Computed values

We ran a learned potential, quasi-harmonic to first order, on a structure that the potential relaxed and DFT didn't on Zr₅Tl₃Sb [P6₃/mcm, No. 193] and found that its direction-averaged linear CTE at 300 K (MLIP) is 11.4 ×10⁻⁶ K⁻¹, its mean linear thermal expansion coefficient from 300 to 1000 K predicted by a machine-learning potential is 11.6 ×10⁻⁶ K⁻¹, its Grüneisen γ (300 K, ML potential) is 1.95, its constant-volume temperature derivative of pressure at 300 K from a machine-learned force field is 3.51 MPa/K, its MLIP-predicted coefficient of thermal expansion α_a at 300 K is 11.1 ×10⁻⁶ K⁻¹ and its b-axis CTE at 300 K (ML potential) is 11.1 ×10⁻⁶ K⁻¹.
We ran HSE06 on Bi₂ScO₄Br [P4/mmm, No. 123] and found that its calculated energy gap is 2.58 eV.